DFT results

polar orthorhombic ZrO$_{2}$ (space group Pca2_1) with 3.12% of the cations replaced by Ga and 3.12% by V, fully relaxed, one Zr$_{30}$GaVO$_{64}$ special quasirandom structure (SQS), single-domain, x_1 along the long axis and x_3 along P, with P referenced to fluorite by LDA (remark: not checked against measurements) => d$_{33}$ -3.1 pm/V, d$_{31}$ -3.2 pm/V, d$_{32}$ -3.2 pm/V, d$_{15}$ -3.3 pm/V, d$_{24}$ 11.3 pm/V, effective thin-film piezoelectric constant d33,f, clamped in plane, along c -5.18 pm/V
cation–anion codoped Pca2₁ Hf$_{0.5}$Zr$_{0.5}$O$_{2}$ (Sc on 6.25% of cation sites, Cl on 3.12% of anion sites), fully relaxed, one Hf$_{15}$Zr$_{15}$Sc$_{2}$O$_{62}$Cl$_{2}$ special quasirandom structure (SQS), single-domain, x_1 along the long axis and x_3 along P, with P referenced to fluorite by PBEsol (remark: not checked against measurements) => d$_{33}$ -3.0 pm/V, d$_{31}$ -2.8 pm/V, d$_{32}$ -2.6 pm/V, d$_{15}$ -3.6 pm/V, d$_{24}$ 8.1 pm/V, effective thin-film piezoelectric constant d33,f, clamped in plane, along c -4.68 pm/V
polar orthorhombic HfO$_{2}$ (space group Pca2_1) with 6.25% of the cations replaced by La and 6.25% by V, fully relaxed, one Hf$_{28}$La$_{2}$V$_{2}$O$_{64}$ special quasirandom structure (SQS), single-domain, x_1 along the long axis and x_3 along P, with P referenced to fluorite by r²SCAN+rVV10 (remark: not checked against measurements; uncertain, as one strain is very soft; functionals disagree widely) => d$_{33}$ -1.7 pm/V
polar orthorhombic HfO$_{2}$ (space group Pca2_1) with 6.25% of the cations replaced by Al and 3.12% by Mo, fully relaxed, one Hf$_{29}$Al$_{2}$MoO$_{64}$ special quasirandom structure (SQS), single-domain, x_1 along the long axis and x_3 along P, with P referenced to fluorite by r²SCAN+rVV10 (remark: not checked against measurements; uncertain, as one strain is very soft) => d$_{33}$ -2.4 pm/V, d$_{31}$ -7.2 pm/V, d$_{32}$ -2.1 pm/V, d$_{15}$ -6.0 pm/V, d$_{24}$ 7.7 pm/V
wurtzite GaN with Be on 4.17% of the cation sites and Hf on 4.17% of the cation sites, stress-free, one quasi-random Ga44Be2Hf2N48 cell, single domain by HSE06 (remark: the same calculation in r2SCAN+rVV10 missed its lab check) => d$_{33}$ 3.0 pm/V, d$_{31}$ -1.5 pm/V, d$_{15}$ -2.8 pm/V, effective thin-film piezoelectric constant d33,f, clamped in plane, along c 2.19 pm/V
charge-compensated La/Y co-doped polar orthorhombic Hf$_{0.5}$Zr$_{0.5}$O$_{2}$ (Pca2_1) with La on 6.25% and Y on 6.25% of cation sites and vacancies on 3.12% of O sites, fully relaxed, one Hf$_{14}$Zr$_{14}$La$_{2}$Y$_{2}$O$_{62}$ special quasirandom structure (SQS), single-domain, x_1 along the long axis and x_3 along P, with P referenced to fluorite by r2SCAN (remark: not checked against measurements) => d$_{33}$ -1.1 pm/V, d$_{31}$ -1.0 pm/V, d$_{32}$ -2.0 pm/V, d$_{15}$ 1.4 pm/V, d$_{24}$ 9.2 pm/V, effective thin-film piezoelectric constant d33,f, clamped in plane, along c -2.12 pm/V
wz-ZnS with a cation-site Cd concentration of 8.33%, 0 GPa, Zn$_{44}$Cd$_{4}$S$_{48}$ quasirandom supercell, single configuration, one polar domain by LDA (remark: not checked against measurements) => d$_{33}$ 2.4 pm/V, d$_{31}$ -1.5 pm/V, d$_{15}$ -4.1 pm/V, effective thin-film piezoelectric constant d33,f, clamped in plane, along c 1.41 pm/V
cation–anion codoped Pca2₁ ZrO$_{2}$ (Al on 6.25% of cation sites, H on 3.12% of anion sites), fully relaxed, one Zr$_{30}$Al$_{2}$O$_{62}$H$_{2}$ special quasirandom structure (SQS), single-domain, x_1 along the long axis and x_3 along P, with P referenced to fluorite by HSE06 (remark: not checked against measurements) => d$_{33}$ -2.7 pm/V, d$_{31}$ -4.1 pm/V, d$_{32}$ -2.1 pm/V, d$_{15}$ -4.7 pm/V, d$_{24}$ 7.8 pm/V, effective thin-film piezoelectric constant d33,f, clamped in plane, along c -4.52 pm/V
Hf$_{0.5}$Zr$_{0.5}$O$_{2}$ in the polar orthorhombic Pca2_1 structure with Mg replacing 3.12% of the cations and O vacancies on 1.56% (compensating) and 1.56% (uncompensated) of the O sites, fully relaxed, one Zr$_{16}$Hf$_{15}$MgO$_{62}$ special quasirandom structure (SQS), single-domain, x_1 along the long axis and x_3 along P, with P referenced to fluorite by LDA (remark: not checked against measurements) => d$_{33}$ -2.9 pm/V, d$_{31}$ -0.1 pm/V, d$_{32}$ -2.3 pm/V, d$_{15}$ -0.2 pm/V, d$_{24}$ 10.9 pm/V, effective thin-film piezoelectric constant d33,f, clamped in plane, along c -3.71 pm/V